Computed values

Cd4SSe2Te [Pm], biaxially strained by +2.25% in the (010) plane ({11-20} in parent hexagonal indices) / PBEsol / a-axis lattice constant 7.214 Å / unit-cell parameter b 4.230 Å / unit-cell edge length c 7.662 Å
Sb2S3 [R-3m] / r2SCAN / calculated lowest direct bandgap 0.361 eV; vs expt.: Sb2S3 (Pnma): smallest direct gap = 1.72 eV (single crystal, direct, optical absorption)
AlN, (10-10) film, about 14 Å thick / PBE0@PBE / calculated lowest direct bandgap 4.758 eV
WMo2S2Se4 [Cm] / optB88-vdW / calculated bandgap energy 0.8 eV
Ga2AlAs3 [Imm2] / r2SCAN / a-axis lattice constant 4.012 Å / unit-cell parameter b 12.03 Å / unit-cell edge length c 5.668 Å / crystallographic density Dx 4.749 g cm⁻³ / average nearest-neighbor distance 2.454 Å / min. internuclear distance 2.452 Å
Ga2Al3PAs4 [I-4m2] / PBEsol / B0 74 GPa
Mg2CdZnO4(11-20) surface [P3m1], d_slab = 4.9 Å / PBE0@PBE / E_vac − E_CBM 3.1 eV
Ta3Nb [Fm-3m], neutral Ta vacancy (next to 8 Ta), 32-atom cell, Ta-rich / PBEsol / defect formation energy 3.1 eV
AgTePS [Cc], As substituting for S (next to 2 P), 25% As / PBEsol / a-axis lattice constant 13.10 Å / unit-cell parameter b 4.195 Å / unit-cell edge length c 12.80 Å / average bond length at the dopant site (2 nearest neighbors) 2.367 Å / change in average atomic volume -3.527 %
beta-CuCl(11-20) surface, d_slab = 5.6 Å / PBEsol / surface energy σ 0.0 J/m²
ordered AlP0.5As0.5(11-20) surface [P3m1], d_slab = 11.8 Å / HSE06@PBE / calculated bandgap energy 2.3 eV
Hf2ZrC3 [P2/m] / PET-OMat-S (machine-learned potential) / average volume per atom 13 Å³ per atom